Calculated properties

| formula | symmetry | system | theory | remark | result |
|---|---|---|---|---|---|
| YAl₃N₄ | Cm | B replacing Y, chemically ordered alloy, growth conditions giving the lowest formation energy, Δμ(B) = -1.72 eV, Δμ(Y) = -2.89 eV with respect to elemental B and Y | r2SCAN with HSE06 band edges | the host itself is unstable; the chemical potentials are unsure; not checked against measurements | formation energy with Fermi level at valence band top (charge +2) -2.41 eV; formation energy with Fermi level at valence band top (charge 0) -0.27 eV; formation energy with Fermi level in mid gap -0.27 eV |
| homogeneous gas reaction in which SiBr₄ and Si₂H₆ swap ligands to yield SiHBr₃ and SiH₃SiH₂Br | - | - | transition-state theory with Eckart tunneling on PBE0-D3(BJ)//ωB97X-D3(BJ) | not checked against measurements | log10 of the rate constant in cm³ molecule⁻¹ s⁻¹ (100 °C, high-pressure limit) -35.9; log10 of the rate constant in cm³ molecule⁻¹ s⁻¹ (200 °C, high-pressure limit) -31.3; log10 of the rate constant in cm³ molecule⁻¹ s⁻¹ (300 °C, high-pressure limit) -28.3; log10 of the rate constant in cm³ molecule⁻¹ s⁻¹ (400 °C, high-pressure limit) -26.2 |